[RPBE//rev-vdW-DF2] SiHCl2 adsorbed on Ru/Si-terminated CsCl-type RuSi(110) precovered with 3.1 PF3 per nm², slab area 0.97 × 10⁻¹⁴ cm² per cell (remark: the same calculation in rev-vdW-DF2 missed its lab check on clean surfaces): formation energy E_f with respect to gaseous HCl, SiH₄ and H₂ = -1.42 eV, adsorption energy difference from the bare surface (positive if weaker) = 0.74 eV
[DFT (r2SCAN)] Si on C's site near the interface of Al2O3 on 4H-SiC(0001), 0.5 Å into the 4H-SiC from interface 2, the C face, (000-1), of 4H-SiC against Al2O3, at a site bonded to 1 O + 3 Si, Fermi level at the VBM of 4H-SiC, against Si and graphite (remark: one site in one model; not checked against measurements): defect formation energy E_f for q = +2 = 0.69 eV, defect formation energy E_f for q = 0 = 0.92 eV
[r2SCAN+rVV10//rev-vdW-DF2] OH adsorbed on the Al-terminated Ni₂Al₃(10-11) surface (remark: the same calculation in rev-vdW-DF2 missed its lab check): formation energy relative to H₂O(g) and H₂(g) = -1.95 eV
[HISS] V_P near the interface of pseudomorphic In₀.₅Ga₀.₅As on InP(001), 2.3 Å into the InP from interface 1, at a site bonded to 4 In, Fermi level at the VBM of In0.5Ga0.5As, against black P (remark: one site in one model; not checked against measurements): defect formation energy E_f for q = +3 = 2.62 eV, defect formation energy E_f for q = +2 = 2.76 eV, defect formation energy E_f for q = +1 = 2.51 eV, defect formation energy E_f for q = 0 = 3.40 eV, defect formation energy E_f for q = -1 = 4.16 eV
[RPBE//rev-vdW-DF2] NH₂NH on PF₃-precovered Rh(111) (3.0 PF₃/nm²), slab area 1.01 × 10⁻¹⁴ cm² per cell (remark: the same calculation in rev-vdW-DF2 missed its lab check on clean surfaces): formation energy relative to NH₃(g) and H₂(g) = 1.48 eV, adsorption energy difference from the bare surface (positive if weaker) = -0.02 eV
[r2SCAN+rVV10//rev-vdW-DF2] CH3CH(CH2)CH3 adsorbed on Al-terminated D023-ZrAl3(110) (remark: the same calculation in rev-vdW-DF2 missed its lab check): formation energy relative to CH₄(g) and H₂(g) = 2.33 eV
[DFT (r2SCAN)] H at an interstitial site in amorphous In-Al oxide (In:Al = 2:1 at. ratio), averaged across sites, EF at the CBM, relative to half the H₂ energy (remark: a learned potential made the glass; not checked against measurements; some of its traps are shallow in r2SCAN, and may ionise in a larger cell): E^f (q = -1) = 0.65 eV
[optB88-vdW//rev-vdW-DF2] SiHI₂ on Si-terminated Mo₃Si(110) with a preadsorbed N(CH₃)₂ density of 3.7 × 10¹⁴ cm⁻², slab area 1.35 × 10⁻¹⁴ cm² per cell (remark: the same calculation in rev-vdW-DF2 missed its lab check on clean surfaces; the layer rearranges into a higher form than its reference, and a lower one may exist; the search may have missed a lower arrangement of the layer): formation energy E_f with respect to gaseous HI, SiH₄ and H₂ = -2.64 eV
[hybrid DFT (HSE06)] Ga_Si near the SiO₂/Al₀.₂₅Ga₀.₇₅N polar-face interfaces, 2.0 Å into the amorphous SiO2 from interface 2, the N face, (000-1), of Al0.25Ga0.75N against SiO2, at a site bonded to 1 N + 3 O, Fermi level at the VBM of Al0.25Ga0.75N, against α-Ga and Si (remark: one site in one model; not converged with the cell's size; a broken-symmetry spin state; a hybrid's energy for a metal is a doubtful reference; not checked against measurements): defect formation energy E_f for q = +1 = 4.24 eV
[RPBE//rev-vdW-DF2] SiH3 adsorbed on Co/Si-terminated CoSi(100) precovered with 2.6 acac per nm², 1.56 nm² cell, acac: acetylacetonate (remark: the same calculation in rev-vdW-DF2 missed its lab check on clean surfaces): formation energy relative to SiH₄(g) and H₂(g) = 0.22 eV
[HISS] N_O near the SiO₂/GaN polar-face interfaces, 1.3 Å into the amorphous SiO2 from interface 1, the Ga face, (0001), of GaN against SiO2, at a site bonded to 1 Ga + 1 Si, Fermi level at the VBM of GaN, against N2 molecules and O2 molecules (remark: one site in one model; includes a wider rearrangement of the stack; not converged with the cell's size; not checked against measurements): defect formation energy E_f for q = +3 = 0.86 eV
[hybrid DFT (HSE06)] In monovacancy near the interface of Al₂O₃-capped, As-terminated In₀.₅Ga₀.₅As(001), 8.4 Å into the In0.5Ga0.5As from interface 2, the lower As-terminated (001) face of In0.5Ga0.5As against Al2O3, at a site bonded to 4 As, Fermi level at the VBM of In0.5Ga0.5As, against tetragonal In (remark: one site in one model; a broken-symmetry spin state; a hybrid's energy for a metal is a doubtful reference; not checked against measurements): defect formation energy E_f for q = -1 = 3.78 eV